First-principles data

Calculations on Sc2Hf5O13 [P1, no. 1] with DFT (PBE) yield a crystallographic density D_x of 8.53 g/cm^3.

Calculations on YThFe4 [F-43m, no. 216] with DFT (r2SCAN) yield a crystallographic density D_x of 8.92 g/cm^3, an energy above the lowest-energy combination of other phases of 78 meV/atom, an E_coh of 4.72 eV/atom and an electronic density of states at the Fermi level N(E_F) of 0.94 per eV per atom.

With DFT (r2SCAN), we obtain for LiBaBi [Pnma] a crystallographic density D_x of 6.00 g/cm^3, an energy above the lowest-energy combination of other phases of 7 meV/atom and an E_coh of 2.99 eV/atom.

With DFT (r2SCAN), we obtain for ThMnCuGe2 [P4/nmm] a crystallographic density D_x of 9.04 g/cm^3, an energy above the lowest-energy combination of other phases of 14 meV/atom, an E_coh of 4.71 eV/atom and an electronic density of states at the Fermi level N(E_F) of 0.35 per eV per atom.

Calculations on Cs2FeCl5 [P4/mmm] with r2SCAN+rVV10 yield a crystallographic density D_x of 3.21 g/cm^3, an energy above the lowest-energy combination of other phases of 30 meV/atom and an E_coh of 3.45 eV/atom.

Calculations on Sr2MnVO6 [I4/mmm, no. 139] with DFT (r2SCAN) yield a crystallographic density D_x of 5.44 g/cm^3 and an E_coh of 5.66 eV/atom.

Calculations on Rb5I3BrCl [Imm2, no. 44] with r2SCAN+rVV10 yield a crystallographic density D_x of 3.47 g/cm^3 and an E_coh of 2.99 eV/atom.

Calculations on CaGe2 [P63mc] with DFT (r2SCAN) yield a crystallographic density D_x of 4.38 g/cm^3, an energy above the lowest-energy combination of other phases of -51 meV/atom, an E_coh of 3.84 eV/atom and an electronic density of states at the Fermi level N(E_F) of 0.09 per eV per atom.

Calculations on Pt4Cu5Al [P4/m, no. 83] with DFT (r2SCAN) yield a crystallographic density D_x of 14.12 g/cm^3, an energy above the lowest-energy combination of other phases of 18 meV/atom, an E_coh of 4.96 eV/atom and an electronic density of states at the Fermi level N(E_F) of 0.37 per eV per atom.

Calculations on NaGdZnS3 [Cmcm, no. 63] with DFT (PBE) yield a crystallographic density D_x of 4.05 g/cm^3 and an E_coh of 3.94 eV/atom.

Calculations on potassium tetrafluoromanganate(III) (KMnF4) [P2_1/c, no. 14] with r2SCAN+U yield a crystallographic density D_x of 3.18 g/cm^3 and an energy above the lowest-energy combination of other phases of 9 meV/atom.

Calculations on Tl4PbO3 [P3m1, no. 156] with DFT (r2SCAN) yield a crystallographic density D_x of 9.69 g/cm^3 and an energy above the lowest-energy combination of other phases of 80 meV/atom.

With DFT (r2SCAN), we obtain for Cu4NiGe2S7 [C2, no. 5] a crystallographic density D_x of 4.49 g/cm^3, an energy above the lowest-energy combination of other phases of 8 meV/atom, an E_coh of 3.90 eV/atom and an electronic density of states at the Fermi level N(E_F) of 0.05 per eV per atom. Experimentally, Cu4NiGe2S7 (C2) has a density of 4.44 g/cm³ (monoclinic, calculated from X-ray cell).

With rev-vdW-DF2, we obtain for GeNBr [Pca2_1, no. 29] a crystallographic density D_x of 4.31 g/cm^3 and an energy above the lowest-energy combination of other phases of 38 meV/atom.

With DFT (PBE), we obtain for HfTa3Ge2 [P4mm, no. 99] a crystallographic density D_x of 13.40 g/cm^3, an energy above the lowest-energy combination of other phases of 62 meV/atom, an E_coh of 6.75 eV/atom and an electronic density of states at the Fermi level N(E_F) of 0.44 per eV per atom.

With r2SCAN+D4, we obtain for H3IO2 [Cm] a crystallographic density D_x of 3.00 g/cm^3 and an energy above the lowest-energy combination of other phases of 58 meV/atom.